Q: What does rSCAN give for Ge4SSe3 (Pm) (+1.2% biaxial strain parallel to (001))?
A: The mean electron mass is 0.26 m_e.

Task: estimate the PBE result for anti-K2NiF4-type Ca4Sb2O (+1.6% biaxial strain parallel to (001)).
Answer: mean electron mass 0.23 m_e

Q: What does PBE give for a two-dimensional crystal of indium monoselenide (InSe) (-1.2% in-plane uniaxial strain perpendicular to the shortest lattice vector)?
A: The mean electron mass is 0.18 m_e.

Task: estimate the PBE result for SnSiS4 (P2) (remark: doubtful).
Answer: mean electron mass 1.67 m_e

Q: What does PBE+D3(BJ) give for Si2N2O (Cmc21) (-0.5% biaxial strain in the (001) plane)?
A: The mean electron mass is 0.46 m_e.

Q: What does PBEsol give for cubic cesium germanium bromide (Pm-3m)?
A: The mean electron mass is 0.07 m_e.

Q: What does PBE give for AlScRb6O6 (Cm)?
A: The mean electron mass is 0.42 m_e.

Q: What does AM05 give for wurtzite aluminum antimonide?
A: The mean electron mass is 0.15 m_e.
Experimentally, AlSb (F-43m) has an electron mass of 0.3 m_e (optical).